Computed values

Crystal & Space group & Functional & Mean atoms-in-molecules (AIM) charge on Mg [e] & Mean atoms-in-molecules (AIM) charge on Ag [e] & Mean atoms-in-molecules (AIM) charge on In [e] \\
\hline
Mg-Ag-In compound Mg5AgIn4 & P4/mmm & DFT (r2SCAN) & 1.45 & -1.80 & -1.37 \\